DFT results

* (110)-oriented rutile TiO$_2$ with a bare surface, ligand transfer O* + SOCl2 → O-SOCl* + Cl*, which hands Cl to a top Ti atom (originally bonded to 5 O), cell area 1.15 nm²: r²SCAN+rVV10 (remark: sensitive to the slab's thickness) Cl-Ti distance of the newly formed bond in the product 2.23 angstrom, S-O distance of the newly formed bond in the product 1.55 angstrom